First-principles data

formula, space group, system, functional, result
Ti3Pt5, "P4/mmm, No. 123", "(110) facet, 11.7 Å film", DFT (PBEsol), work function Φ 4.68 eV
IrRh3, "Pmmm, No. 47", -, SevenNet-0 (machine-learned potential), enthalpy of formation 0.01 eV per atom
TiCo3, -, "(0001) film, about 8 Å thick", PBEsol+SOC, "near-Fermi-level density of states (DOS, window half-width ≈ 0.2 eV) 1.124 states/eV per atom; maximum site-projected spin moment 1.327 μ_B; maximum magnitude of the site-projected orbital moment 0.071 μ_B"
Au2Cu2Sn, "I4mm, No. 107", "neutral point defect Sn_Au (10-fold site), 25-atom cell", r2SCAN meta-GGA, "near-Fermi-level density of states (DOS, window half-width ≈ 0.4 eV) 0.278 states/eV per atom"
Na2MnTeO6, "R3, No. 146", "vanadium substitutional on Mn, 1 in 4", r2SCAN+rVV10, total magnetic moment per cell 10 μ_B; maximum site-projected spin moment 2.629 μ_B
CaMg2Cu2, "C2/m, No. 12", "(010) facet, 8.1 Å film", SevenNet-l3i5 (machine-learned potential), surface energy per unit area 0.65 J/m2
Ga2SeS, Cm, "sheet, 1 layer", r2SCAN+D3(BJ), mean nearest-neighbour distance 2.370 Å; vertical distance between the top and bottom atoms 4.828 Å; a-axis length 3.668 Å; lattice constant b 19.03 Å
Ca2YAgSe4, "P2/m, No. 10", -, HSE06 hybrid DFT, average volume per atom 25.2 Å^3/atom